Calculated properties

| compound | system | functional | result |
|---|---|---|---|
| Al(CH3O)I2 on the Al-terminated (110) surface of D0₂₃ ZrAl3 | - | rev-vdW-DF2 | shortest Al(adsorbate)–Al(surface) bond length 2.80 Å; d_min(Al–Zr), adsorbate Al to surface Zr 2.82 Å; d_min(O–Al), adsorbate O to surface Al 1.88 Å; d_min(I–Al), adsorbate I to surface Al 2.85 Å; intra-adsorbate C–H bond length 1.10 Å; intra-adsorbate Al–O bond length 1.85 Å |
| Al(C2H5)3 on Al-precovered (17.1 nm⁻²), Al-terminated Al3Ti(110) | in-plane cell area 1.4 nm² | rev-vdW-DF2 | shortest Al(adsorbate)–Al(surface) bond length 2.86 Å; largest Al-C bond length inside the adsorbate 2.02 Å; internal C-C bond length of the adsorbate 1.53 Å |
| Al(CH2CHCH2)(C2H5)2 adsorbed on the Al-terminated Ni2Al3(10-11) surface | - | rev-vdW-DF2 | shortest Al(adsorbate)–Al(surface) bond length 2.67 Å; d_min(C–Al), adsorbate C to surface Al 2.04 Å; largest Al-C bond length inside the adsorbate 2.32 Å; longest intra-adsorbate C-C bond length 1.55 Å |
| AlI3 on Al-precovered (17.2 nm⁻²), Al-terminated Al3Ta(110) | in-plane cell area 1.4 nm² | rev-vdW-DF2 | shortest Al(adsorbate)–Al(surface) bond length 2.79 Å; d_min(I–Al), adsorbate I to surface Al 3.03 Å; largest Al-I bond length inside the adsorbate 2.66 Å |